Simulation summary

crystal	symmetry	case	functional	remark	result
ScZrPSe	R3m	(11-20) surface, 3.7 Å film	r2SCAN	-	N(E) within ~0.2 eV of EF 0.815 states/eV per atom
Ta3NbC2N2	P-6m2	(11-20) surface, 6.0 Å film	PBEsol	-	N(E) within ~0.2 eV of EF 0.652 states/eV per atom
Zr5Te4(001) surface	#87	7.6 Å film	r2SCAN+SOC	-	N(E) within ~0.2 eV of EF 0.898 states/eV per atom
Zn2Cu4Ca	#139	-	PBEsol	-	N(E) within ~0.2 eV of EF 0.351 states/eV per atom; G_VRH 36.45 GPa; VRH Young's modulus 97.40 GPa; elastic stiffness coefficient c11 146.3 GPa; elastic stiffness coefficient c12 89.76 GPa; elastic stiffness coefficient c13 58.23 GPa
Rh2BaSb	#166	-	r2SCAN+rVV10+SOC	-	N(E) within ~0.2 eV of EF 0.402 states/eV per atom; average Fermi velocity 4.294 10⁵ m/s
SrBa2Ge6	#71	-	GAM	-	N(E) within ~0.2 eV of EF 0.306 states/eV per atom
InAg2Au3(100) surface	#59	4.8 Å film	HISS	doubtful	N(E) within ~0.2 eV of EF 0.329 states/eV per atom
MnMgP(100) surface	#129	9.3 Å film	r2SCAN	-	N(E) within ~0.2 eV of EF 0.282 states/eV per atom; electron spin polarization in an energy window around EF 6.50 %; largest local spin magnetic moment μ_spin 3.668 Bohr magnetons
NbTaC(11-20) surface	#156	7.8 Å film	HSE06	-	N(E) within ~0.2 eV of EF 0.358 states/eV per atom
In3ZrHf2(010) surface	#65	19.7 Å film	HSE06	doubtful	N(E) within ~0.2 eV of EF 0.500 states/eV per atom
PdNbHf(100) surface	#129	5.1 Å film	r2SCAN	-	N(E) within ~0.2 eV of EF 1.007 states/eV per atom
TiRb2F5(010) surface	#71	6.3 Å film	PBEsol+SOC	-	N(E) within ~0.2 eV of EF 0.531 states/eV per atom; largest local spin magnetic moment μ_spin 0.812 Bohr magnetons; highest atom-resolved orbital moment mL in absolute value 0.031 Bohr magnetons